Computed values

[GGA-PBEsol] Ta2CoPt2CuAl2 (P-4m2): mean density of states in a window of roughly ±0.2 eV centred on E_F = 0.535 states/eV per atom, spin polarisation in the vicinity of the Fermi level = -29.92 %, maximum atom-resolved spin moment = 0.869 μB
[HSE] monoclinic gold silver sulfide (AuAgS4) (P2/c, #13), +1% equibiaxial strain in (001): a = 8.123 Å, b lattice parameter = 4.431 Å, lattice parameter c = 8.539 Å, density = 5.534 g/cm^3, average nearest-neighbor distance = 2.183 Å, distance from sulfur to the closest atom in its first coordination shell = 2.038 Å
[TPSS] orthorhombic strontium zirconium oxide (Sr4Zr4O11) (Amm2, #38) (remark: doubtful: the gap is so narrow that the bands may be inverted): effective mass of electrons = 0.63 m_e
[rSCAN] α-V2O5, sheared by +1.5% between the [001] and [010] axes: harmonic mean of the directional hole effective masses = 2.512 m_e